| Crystal | Symmetry | Case | Theory | DOS within ~0.4 eV of EF [states/eV per atom] |
|---|---|---|---|---|
| NbW3S7Te | P3m1 | neutral Nb interstitial, 36-atom cell | r²SCAN+D3(BJ) | 0.340 |